Computed values

Crystal, Space group, Case, Functional, Remark, Electron effective mass m* [m_e]
C9H8ClNO3, "P-1, #2", -, LDA, -, 3.64
As3N5, "C2/c, #15", -, SCAN, -, 0.34
NaBiSTe, "R3m, #160", -, optPBE-vdW, -, 0.17
ordered Mg0.2Zn0.8O, "Immm, #71", (001) plane strained biaxially by +2%, PBEsol, -, 0.20
BaSrZr2O6, "R3m, #160", -, HISS, doubtful: the result may have an error that comes from the set-up or the analysis, 0.59
C6H10O6, "C2, #5", under 6 GPa, r2SCAN+D3(BJ), doubtful, 5.32
CuBS2, P21, -, v2-sregTM, doubtful, 0.98
dolomite CaMgC2O6, R-3, "+1.6% uniaxial strain along [11-20], other dimensions held", HSE06, -, 1.51
LiLa2FeO6, "R-3, #148", -, r2SCAN, not the ground state, 1.50
Ba2MgBi2, "Cmc2_1, #36", -2.4% uniaxial deformation along [010], PBEsol, -, 0.09
C12H10Cl2HgN2O4, "P-1, #2", under 2 GPa, rVV10, -, 3.17
HfZr2SiO8, Pmmn, -, PBEsol, -, 0.94